[optB86b-vdW] AgLiZnTe2 [P3m1, no. 156], cell parameters taken from NaLiZnTe2: computed band gap = 0.32 eV
[HSE06 hybrid DFT] VCr3 [Fm-3m, no. 225]: computed band gap = 0.00 eV
[DFT (PBEsol)] GaAl3N4 [R3m, no. 160] (remark: without LO-TO splitting): highest zone-center phonon = 816 cm-1
[DFT (PBEsol)] Ga4AlSbAs4 [R3m, no. 160]: lowest optical phonon at the zone centre (negative if imaginary) = 37.38 cm⁻¹
[HISS] Al5N4As [Imm2, no. 44]: density of states within about 0.2 eV of the Fermi level = 0.083 states/eV per atom
[DFT (PBEsol)] Li2BaTiO4 [I-42m]: computed smallest direct gap = 4.678 eV
[DFT (PBEsol)] PdAu2In [P4/mmm, no. 123]: volume = 17.0 Å³/atom
[optB86b-vdW] Al6P3AsSb2 [P3m1, no. 156] (remark: doubtful: it includes the strain energy of another functional's geometry): formation energy = -0.39 eV/atom
[r2SCAN meta-GGA] HfIr2In [P4/mmm, no. 123]: volume = 16.9 Å³/atom
[DFT (PBEsol)] ScPdIn5 [P4/mmm, no. 123] (remark: without LO-TO splitting): highest zone-center phonon = 189 cm-1
[r2SCAN meta-GGA] VCo2Zn [P4/mmm] (remark: without LO-TO splitting): highest zone-center phonon = 295 cm-1
[DFT (PBEsol)] CuHg2GaTe4 [Cm], on the lattice of CuHg2InTe4 (remark: without LO-TO splitting): highest zone-center phonon = 180 cm-1